Computed values

[GGA-PBEsol] Fe2PtMnNi4 (space group P4/mmm): magnetic moment = 1.4 μB/atom
[SG4] LaIrInGa4 (space group P4/mmm, tetragonal) (remark: doubtful: it includes the strain energy of another functional's geometry): formation energy from the elements = -0.6 eV/atom
[MACE-MPA-0 (machine-learned potential)] AlBiS (space group Cmc21): volume = 28 Å³ per atom
[r²SCAN+rVV10] Sc5RuPd4 (space group P4/mmm, tetragonal): DOS near E_F (about ±0.2 eV) = 0.478 states/eV per atom
[LDA] Cs2PbZn2S4 (space group C2/m, monoclinic), -0.8% equibiaxial strain in (001): electron effective mass = 0.49 m0
[PET-OMat-S (machine-learned potential)] Mn3FePd4 (space group P2/m, monoclinic), +0.5% equibiaxial strain in (001): ΔE vs. the undeformed cell = 0.545 meV per atom, average in-plane stress (tensile positive) = 1.168 GPa
[PET-MAD-S 1.6 (machine-learned potential)] CaCd2P2 (space group P-3m1, trigonal), biaxially strained by +2% in the (0001) plane, cell otherwise fixed: ΔE vs. the undeformed cell = 8.332 meV per atom, average in-plane stress (tensile positive) = 2.852 GPa
[r²SCAN] Pb2HgSnTeSe3 (space group Pm, monoclinic), under 1.5 GPa pressure: longest Te bond length in the first coordination shell = 3.360 Å, (V − V_0)/V_0 = -3.564 %